Q: What does PBEsol+SOC give for K3MgCoBiO6 in C2?
A: The net spin moment is 0.25 Bohr magnetons per atom.

Task: estimate the r2SCAN result for K3Na6As2P in Immm (+1.5% biaxial strain in the (010) plane).
Answer: energy relative to the unstrained structure 1.557 meV per atom and ⟨σ∥⟩ (tension positive) 0.674 GPa